Sr2CoO4 (Cmce) | r2SCAN+SOC | Co orbital moment for magnetization along the b axis 0.055 μ_B | m_orb(Co) for M ∥ c 0.055 μ_B
Sc3Pd2Au3 (P-62m) | DFT-r2SCAN | bulk modulus 119 GPa
In2ClF (P2_1/m) | r2SCAN+rVV10 | 5s orbital population per In atom (occupied states) 1.6 | occupied In 5s band center relative to the valence band maximum -3.91 eV | 5p orbital population per In atom (occupied states) 0.9 | occupied In 5p band center relative to the valence band maximum -4.70 eV | 3p orbital population per Cl atom (occupied states) 5.4 | occupied Cl 3p band center relative to the valence band maximum -4.70 eV
AgZnAsS3 (Cc) | DFT-r2SCAN | principal EFG component Vzz at the As site -16.4 ×10²¹ V/m² | As-site field-gradient asymmetry parameter 0.43 | magnitude of the As quadrupole coupling constant 123 MHz | highest NQR transition frequency for As 63.4 MHz